First-principles data

We ran r²SCAN+rVV10 on a free-standing (0001) film of 8 cation layers cut from α (corundum, R-3c) Al2O3 (indexed on a 4.8 × 4.8 × 13.0 Å cell, with 1 H2O taken up on each face per 20 Å² cell) (remark: not checked against measurements) and found that its energy relative to bulk corundum (α phase, R$\bar{3}$c) and isolated H$_2$O at 0 K is 106.1 meV per cation.